1. ferroelectric orthorhombic HfO₂, oxygen divacancy, charge +1, spin 1/2, on the O site with 3 Hf at a mean 2.10 Å and the O site with 4 Hf at a mean 2.18 Å, about C1 symmetry, nucleus: Hf with 5 O at 2.03 to 2.22 Å, 3.85 Å from the atom with the most spin: r2SCAN on HSE06 geometries (remark: the electron may be partly the host's own) Voronoi atomic spin population ρ 0.143 electrons
2. all-amorphous HfO₂-on-Al₂O₃ stack, O vacancy (charge 0; 1.0 Å into the amorphous Al2O3 from the interface; nearest its centre are Al at 1.5 Å, Al at 1.7 Å and Hf at 2.0 Å) in a stack: PBEsol on HSE06 geometries (remark: atoms' shifts narrowly missed their lab check; one small model of the interface) defect-induced initial-state O 1s binding-energy shift for one atom 2.7 Å from the defect center (lower-valued of 2 site types at that distance) -0.40 eV, defect-induced O 1s BE shift without final-state effects (one atom 2.7 Å from the defect center, higher signed value of the 2 site types there) -0.02 eV, initial-state O 1s XPS shift produced by the defect at a single atomic site 2.8 Å from its center 0.05 eV, defect-induced initial-state O 1s binding-energy shift for one atom 2.9 Å from the defect center (lower-valued of 2 site types at that distance) -0.23 eV, defect-induced O 1s BE shift without final-state effects (one atom 2.9 Å from the defect center, higher signed value of the 2 site types there) -0.15 eV, initial-state Al 2p XPS shift produced by the defect at a single atomic site 3.3 Å from its center -0.05 eV
3. surface reaction SiHN(C(CH₃)(NCH₃))(CH₃)(ads) → SiN(C(CH₃)(NCH₃))(CH₃)(ads) + H(ads) on Ru(101̄5): harmonic transition-state theory on RPBE//rev-vdW-DF2 base-10 logarithm of the forward reaction rate constant in s⁻¹ at 200 °C 13.0, base-10 logarithm of the forward reaction rate constant in s⁻¹ at 300 °C 13.1, base-10 logarithm of the forward reaction rate constant in s⁻¹ at 400 °C 13.1, log10 of the reverse rate constant in s⁻¹ at 300 °C, per site at unit coverages 1.7
4. clean Co(0001), reaction Hf(NMe2)4 → Hf(NMe2)3* + NMe2* (Hf(NMe2)4 = tetrakis(dimethylamido)hafnium) at a full inhibitor layer of acetic acid (bound by AcOH → C2H3O2* + ½ H2; 6.8 per nm²), supercell area 1.47 nm², p_gas = 10 Pa: transition-state theory on r2SCAN+rVV10 (remark: not checked against measurements; a structure isn't fully relaxed; from a constrained structure, not a true saddle; the inhibitors move aside, over an unknown barrier; with estimated vibrations) log10 of the prefactor of the reaction from the adsorbed state in s⁻¹ at 250 °C 9.9, log10 of the first-order rate constant for reaction of the adsorbed species, in s⁻¹, at 250 °C -19.3
5. amorphous InGaZnO_x (In/Ga/Zn molar ratio 1/3/2), O atom (of a hydroxyl; neighbours Ga at 1.90 Å (which has 4 O), Zn at 2.00 Å (4 O); H at 0.975 Å; 0.97 Å from the defect) at an O vacancy holding two H (charge +2; as one H on metal and a hydroxyl; the missing O was bonded to 2 Ga and 1 Zn; nearest metals Ga at 1.9 Å, Ga at 2.0 Å, Zn at 2.9 Å, Ga at 3.3 Å and Ga at 3.3 Å): LAK ΔSCF on r2SCAN geometries (remark: a learned potential made the glass; without the cell's charged background, about 0.2 eV higher per unit of positive charge) E_B(O 1s) − ⟨E_B(O 1s, defect-free film)⟩ 2.03 eV
6. rutile TiO2 with 1 Sn for Ti in 8 formula units, (101) film clamped to the lattice of RuO2, space group P-1, the ideal rutile cell's axes: PBEsol on r2SCAN+rVV10 geometries (remark: not checked against measurements; for one orientation of the dopants) mean Ti Born charge Z* parallel to a 6.41 e, mean titanium dynamical effective charge along the b axis 6.11 e, mean cc component of the Born effective charge tensor of Ti 7.38 e, mean Sn Born charge Z* parallel to a 4.82 e, mean tin dynamical effective charge along the b axis 4.70 e, mean cc component of the Born effective charge tensor of Sn 5.24 e
7. reaction Nb(CH3O)5(g) + 8 SiH2I2(g) → NbSi2(s) + 5 SiI3OCH3(g) + SiH3I(g) + 13/2 H2(g): rev-vdW-DF2 (remark: this method missed its lab check, putting depositions too far uphill) ΔE_rxn (electronic) -3.35 eV, reaction Gibbs energy at 200 °C with all gaseous species at partial pressures of 1 bar -4.79 eV, reaction Gibbs energy at 300 °C with all gaseous species at partial pressures of 1 bar -5.07 eV, reaction Gibbs energy at 400 °C with all gaseous species at partial pressures of 1 bar -5.36 eV
8. amorphous gallium zinc oxide with an atomic Ga:Zn ratio of 1:2, O atom (neighbours Ga at 1.85 Å (which has 3 O), Ga at 1.97 Å (6 O), Zn at 2.02 Å (4 O), Zn at 2.12 Å (4 O); 3.33 Å from the defect) at an O vacancy holding one H (charge 0; as H on metal; the missing O was bonded to 2 Ga and 1 Zn; nearest metals Zn at 1.9 Å, Ga at 2.0 Å, Ga at 2.0 Å, Zn at 2.5 Å and Ga at 3.3 Å): r²SCAN (remark: not checked against measurements; a learned potential made the glass; it may ionize in a larger cell; this form is never the stable one in HSE06) ¹⁷O isotropic hyperfine coupling constant -46.1 MHz, smallest-magnitude principal component of the oxygen-17 hyperfine interaction -36.7 MHz, ¹⁷O hyperfine tensor eigenvalue of second-largest magnitude -37.0 MHz, ¹⁷O hyperfine tensor eigenvalue of greatest magnitude -64.7 MHz
9. the gas-phase reaction Ti(vinyl)Cl3 → TiHCl3 + C2H2: ωB97M(2)//PBE0-D3(BJ) (remark: not checked against measurements) reaction enthalpy at 298 K 189.2 kJ/mol
10. gaseous CH3CHF2, name: 1,1-difluoroethane: ωB97M-V//ωB97X-D3(BJ) cation relaxation energy (E_relaxed − E_neutral geometry) -0.84 eV
11. β-Si₃N₄ (space group P6₃/m), silicon-site phosphorus adjacent to an oxygen interstitial, most favourable atomic arrangement for each defect charge: HSE (remark: the supercell may bias an open shell's anisotropy; not checked against measurements) ε(0/-1) − E_VBM at ΔV/V = -1.5% (hydrostatic) 1.614 eV, ε(0/-1) − E_VBM at ΔV/V = +1.5% (hydrostatic) 1.619 eV, CTL (0/-1) referenced to the valence band edge, +2% in-plane biaxial strain on (001) 1.717 eV, Fermi level above E_V at which the stable charge state changes between 0 and -1, for the lowest-energy defect orientation at -1% strain under uniaxial stress along [100] 1.599 eV, Fermi level above E_V at which the stable charge state changes between 0 and -1, for the lowest-energy defect orientation at +1% strain under uniaxial stress along [100] 1.641 eV
12. F_O in amorphous In-Zn oxide (In:Zn = 1:2), site: O, original bond lengths: O–Zn 1.95 and 1.98 Å, O–In 2.17 and 2.28 Å: HSE06 (relaxed in HSE06) (remark: a learned potential made the glass; not checked against measurements; one site in one model) incorporation energy of ½F₂ into the O vacancy (initial charge 0, final charge +1, Fermi energy at the CBM, negative if exothermic) -4.78 eV, incorporation energy of ½F₂ into the O vacancy (initial charge +2, final charge +1, Fermi energy at the CBM, negative if exothermic) -2.88 eV
13. Ga₂O₃ (space group C2/m), monoclinic β-gallia structure, cell with a > c > b and β = 104°: r²SCAN Bader charge of O (on the site beside 4 Ga) -1.31 e, Bader charge of Ga (on the site beside 6 O) 2.00 e, Bader charge of O (on the site beside 3 Ga) -1.30 e, Bader charge of Ga (on the site beside 4 O) 1.91 e
14. F⁻ + AsBr⁺ ion-pair channel of gas-phase AsFBr under electron impact: r2SCAN-D4//ωB97X-D3(BJ) (remark: not checked against measurements) E_th (thermochemical, 0 K) 9.89 eV
15. the aqueous cleavage of the Si-H bond of Si(OSiH3)3-H (a cluster model of silicon's native oxide) by NH2O⁻, 3 further explicit waters, etchant at 1 mol/L, associative path: ωB97M-V/SMD//B3LYP-D4 (remark: this method missed its lab check) Gibbs free energy of the reactant complex relative to the separated reactants at 25 °C 35.3 kJ/mol, ΔG for forming the first intermediate, an adduct, from the separate reactants at 25 °C -14.3 kJ/mol, free energy of the Si–O bond-forming/H-transfer transition state TS2 at 25 °C relative to the reactants at infinite separation 30.0 kJ/mol, ΔG of the second intermediate vs. separated reactants (adduct, 25 °C) 15.9 kJ/mol, Gibbs energy of the third transition state relative to the separated reactants (Si-H breaks and H transfer, 25 °C) 40.9 kJ/mol, product-complex free energy at 25 °C, referenced to the free reactants -94.1 kJ/mol
16. Al/Ni-terminated NiAl(110) surface with adsorbed Ni(CH₃CH(CH₃)NCHCHNC(CH₃)CH₃): r2SCAN+rVV10//rev-vdW-DF2 (remark: the same calculation in rev-vdW-DF2 missed its lab check) formation energy referenced to solid Ni and gas-phase CH₄, NH₃ and H₂ 8.37 eV
17. amorphous InGaZnO4, In atom (bonded to 6 O; 2.63 Å from the defect) at interstitial H (charge -1; as a hydroxyl; nearest metals Zn at 2.4 Å, Zn at 2.5 Å, Zn at 2.6 Å, In at 2.6 Å and Ga at 2.8 Å): r²SCAN (remark: not checked against measurements; a learned potential made the glass; it may ionize in a larger cell; metals trap two of the electrons, and in HSE06 such forms are almost never as stable as charge +1; without the cell's charged background, about 0.2 eV higher per unit of positive charge; with the core hole its sign may differ) ΔE_B(In 1s, initial state) with respect to the pristine-film In average 0.33 eV, initial-state In 1s core-level shift (CLS) from the same atom's binding energy in the pristine structure 0.10 eV
18. clean Si(100)-p(2×2) with buckled dimers, one impact of a neutral 25 eV Cl atom, incidence: normal, aim offset: 0.1 Å from the highest Si, impact parameters: 0.10 Å (Si, top) and 1.82 Å (Si, 1.4 Å below top), slab: 0 K: r2SCAN molecular dynamics (remark: one trajectory, not a mean) E_kin of the remaining atoms at the final time step (403 fs) 7.35 eV, ΔE_pot(t_end = 403 fs) 10.13 eV, E_diss (damping into the surrounding solid, end of the 403 fs run) 7.31 eV
19. the aqueous cleavage of the Ge-Ge bond of GeH2(GeH3)-GeH3 (a cluster model of germanium) by H2F3⁻, 3 further explicit waters, etchant at 1 mol/L, direct path with no adduct: PBE0-D3(BJ)/SMD//B3LYP-D4 (remark: this method missed its lab check) Gibbs free energy of the reactant complex relative to the separated reactants at 25 °C 29.0 kJ/mol, Gibbs energy at 25 °C of the activated complex (forming Ge···F, breaking Ge···Ge, transfer of 3 H) minus that of the isolated reactants 155.6 kJ/mol, product-complex free energy at 25 °C, referenced to the free reactants 55.4 kJ/mol
20. one Ru atom filling a single Co vacancy 0.7 Å beneath the Si-terminated (111) facet of CoSi₂: BEEF-vdW on rescaled rev-vdW-DF2 geometries (remark: the same calculation in rev-vdW-DF2 missed its lab check on pure metals; the thin clean slab is slightly more stable with its upper planes slid; reference state: a whole plane shifted sideways, so it may depend on the slab's size) segregation energy relative to the equivalent site 3.8 Å below the surface (negative if this site is favored) -0.33 eV
21. interstitial Se inside the layer in free-standing monolayer WSe2 (2H) under 4% biaxial tension: r2SCAN+rVV10+SOC (remark: the same atoms are lower as another defect; its spin or shape changed in this method; such values missed their lab check) (0/1+) charge transition level above the VBM 0.19 eV, (0/1+) charge transition level below the CBM 0.77 eV, vacuum-aligned ε(+1/0) -5.07 eV
22. Ba:HfO₂ in the antipolar Pbca phase, 3.12 cation% Ba, with compensating V_O on 1.56% of O sites, 0 GPa, Hf₃₁BaO₆₃ quasirandom supercell, single configuration: GGA-PBEsol (remark: not checked against measurements) total energy relative to the ferroelectric orthorhombic phase (Pca21) -17.1 meV per formula unit
23. gas-phase reaction In(dmap)3 → In(dmap)2 + dmap, dmap: 1-dimethylamino-2-propoxo: PBE0-D3(BJ) interatomic distance from indium to the oxygen atom of the leaving ligand in the reactant 2.045 Å, interatomic distance from indium to the nitrogen atom of the leaving ligand in the reactant 2.583 Å, total Wiberg-Mayer bond order to the dissociating ligand 0.84, net Bader charge on the leaving group in the reactant -0.63 e, vertical electronic dissociation energy (unrelaxed fragments) 373 kJ/mol
24. polar orthorhombic (Pca21) HfO2 with Al on 6.25% of the cation sites and compensating vacancies on 1.56% of the O sites, (001) film at -3% biaxial strain, one quasi-random Hf30Al2O63 cell, single domain, axis 1 the long one and 3 along the polarization as counted from fluorite: DFT-LDA (remark: not checked against measurements) elastic modulus C11 463 GPa, elastic modulus C22 431 GPa, elastic modulus C33 468 GPa, elastic modulus C23 176 GPa, elastic modulus C13 152 GPa, elastic modulus C12 230 GPa
25. amorphous InGaZnO_x (In/Ga/Zn molar ratio 2/1/1), O atom (bonded to 2 In and 1 Zn; 3.81 Å from the defect) at an O vacancy holding one H (charge +1; as H on metal; the missing O was bonded to 2 In and 2 Zn; nearest metals Zn at 1.8 Å, Zn at 2.0 Å, In at 2.3 Å, In at 2.6 Å and Ga at 3.4 Å): r²SCAN (remark: not checked against measurements; a learned potential made the glass; without the cell's charged background, about 0.2 eV higher per unit of positive charge; with the core hole its sign may differ) ΔE_B(O 1s, initial state) with respect to the pristine-film O average -0.31 eV, initial-state O 1s core-level shift (CLS) from the same atom's binding energy in the pristine structure 0.16 eV
26. (Sr + Ta)-doped rutile TiO₂ (8-f.u. cell, Ti sites substituted with 1 Sr and 2 Ta), lowest-energy configuration in the search, zero-stress geometry, symmetry Cm: GGA-PBEsol (remark: not checked against measurements) softest optical mode frequency at Γ (24 atoms per cell, LO-TO splitting not included) 56 cm-1, Gamma-point frequency of the top optical branch (24-atom cell, nonanalytic term omitted) 874 cm-1
27. corundum (Al₂O₃), ruthenium interstitial, most favourable atomic arrangement for each defect charge: r²SCAN (remark: not checked against measurements) V_rel (q = +1, E_F = VBM) 16.7 Å3, charge-state +1 relaxation volume, Fermi level pinned to the conduction band edge 24.6 Å3
28. gaseous V(SH), name: (sulfanyl)vanadium: ωB97M-V//ωB97X-D3(BJ) (remark: not checked against measurements) vertical ionization energy 7.04 eV, adiabatic ionization potential 7.00 eV, adiabatic electron affinity 1.02 eV
29. SiI2 adsorbed on Si-terminated IrSi(011) (axes b < a < c): optB88-vdW//rev-vdW-DF2 (remark: the same calculation in rev-vdW-DF2 missed its lab check) energy of adsorption (negative = exothermic) -3.27 eV, ΔE_f (vs. HI(g), SiH₄(g), H₂(g)) -3.39 eV
30. ScSi (space group Cmcm), Si_Sc–V_Sc defect complex: r²SCAN (remark: not checked against measurements; its lowest form is 2 × Sc vacancy plus Si interstitial; a lower path may exist) activation volume of migration along the c axis 4.7 Å3, Vineyard attempt frequency along c 14 THz, unstable-mode frequency (magnitude) at the saddle point for diffusion along [001] 2.9 THz
31. monoclinic ZrO2 (space group P21/c), Al on Zr's site, charge +1, spin 1, about C1 symmetry, nucleus: O with 3 Zr at 2.03 to 2.21 Å, 2.73 Å from the atom with the most spin: HSE (remark: a lower, rearranged state exists) isotropic ¹⁷O hyperfine constant A_iso -5.18 MHz, ¹⁷O anisotropic hfi parameter (A∥ − a)/2 -4.09 MHz, electric quadrupole interaction constant eQV_zz/h of O-17 -1.20 MHz, asymmetry parameter η 0.85, Voronoi atomic spin population ρ 0.048 electrons, net s-electron spin within the atom's projector augmented-wave sphere 0.002 electrons
32. AlMe2Cl adsorbed on bare rutile TiO2(110), not dissociated, surface concentration 0.87E14 cm-2: rev-vdW-DF2//r2SCAN+rVV10 (remark: not checked against measurements; depends on the slab's thickness) adsorption energy referenced to half a gas-phase [AlMe2Cl]2 molecule -1.17 eV